Calculated properties

r2SCAN+U predicts that Zn5Be4Fe3Si6O24 [P1] (remark: the magnetic order is undecided) has a largest atomic moment of 3.37 μB, a magnetisation of 0.10 T and a lead of parallel spins over the best other order of -1 meV per magnetic atom.
r2SCAN+U predicts that CdMn7In16O32 [P-43m] has a largest atomic moment of 4.15 μB, a magnetisation of 0.08 T and a lead of parallel spins over the best other order of -9 meV per magnetic atom.
r2SCAN+rVV10 predicts that ZnCoS2 [R3m] has a largest atomic moment of 2.26 μB, a magnetisation of 0.00 T and a lead of parallel spins over the best other order of -126 meV per magnetic atom.
r2SCAN gives Na3IrB [P1] (remark: the magnetic order is undecided) a largest atomic moment of 0.12 μB, a magnetisation of 0.00 T, a size of the spin polarisation at Fermi level of 5 % and a lead of parallel spins over the best other order of 4 meV per magnetic atom.
r2SCAN predicts that Fe3Co3Ni2 [P4mm] has a largest atomic moment of 3.07 μB, a magnetisation of 2.02 T, a size of the spin polarisation at Fermi level of 40 % and a lead of parallel spins over the best other order of 8 meV per magnetic atom.
r2SCAN gives MnFe4Co5 [P4/m] a largest atomic moment of 3.39 μB, a magnetisation of 2.42 T, a size of the spin polarisation at Fermi level of 58 % and a lead of parallel spins over the best other order of 139 meV per magnetic atom.
r2SCAN gives BaEuF4 [I41/amd] (remark: the magnetic order is undecided) a largest atomic moment of 6.79 μB, a magnetisation of 0.76 T and a lead of parallel spins over the best other order of 0.0 meV per magnetic atom.
r2SCAN+U predicts that Ni5GeO4(BO3)2 [Pnma] has a largest atomic moment of 1.70 μB, a magnetisation of 0.00 T and a lead of parallel spins over the best other order of -18.2 meV per magnetic atom.
r2SCAN gives LiMo2N3 [P63/mcm] a largest atomic moment of 1.08 μB, a magnetisation of 0.21 T, a size of the spin polarisation at Fermi level of 99 % and a lead of parallel spins over the best other order of 23 meV per magnetic atom.
PBEsol predicts that YbNiC2 [Amm2] (remark: the magnetic order is undecided) has a largest atomic moment of 0.10 μB, a magnetisation of 0.03 T, a size of the spin polarisation at Fermi level of 46 % and a lead of parallel spins over the best other order of 0.0 meV per magnetic atom.
Experiment gives NpMn2 (Fd-3m) an ordered moment of 0.3 μB (Laves phase, polycrystal, for Np, 5 K, approximate, in applied field, neutron diffraction) and a saturation moment per atom of 0.13 μB (cubic Laves phase (MgCu2 type), magnetization). r2SCAN predicts that NpMn2 [Fd-3m] (remark: the magnetic order is undecided) has a largest atomic moment of 4.05 μB, a magnetisation of 0.42 T and a size of the spin polarisation at Fermi level of 67 %.
r2SCAN predicts that Ba4ScNb3O12 [Im-3m] (remark: the magnetic order is undecided) has a largest atomic moment of 0.09 μB, a magnetisation of 0.03 T, a size of the spin polarisation at Fermi level of 13 % and a lead of parallel spins over the best other order of 1 meV per magnetic atom.
r2SCAN predicts that Cr2Os6C [P-3m1] has a largest atomic moment of 0.99 μB, a magnetisation of 0.00 T, a size of the spin polarisation at Fermi level of 0.00 % and a lead of parallel spins over the best other order of -22.8 meV per magnetic atom.
r2SCAN predicts that MgNi [Pm-3m] has a largest atomic moment of 0.26 μB, a magnetisation of 0.08 T, a size of the spin polarisation at Fermi level of 42 % and a lead of parallel spins over the best other order of 5 meV per magnetic atom.
Experimentally, Ni3Pt (Pm-3m) has a saturation moment per atom of 0.415 μB (Cu3Au type, 0 K, ordered state). r2SCAN gives L12 Ni3Pt [Pm-3m] a largest atomic moment of 0.90 μB, a magnetisation of 0.70 T, a size of the spin polarisation at Fermi level of 76 % and a lead of parallel spins over the best other order of 82 meV per magnetic atom.
r2SCAN+U predicts that Mn2HF3 [P-3m1] has a largest atomic moment of 4.27 μB, a magnetisation of 0.00 T and a lead of parallel spins over the best other order of -37 meV per magnetic atom.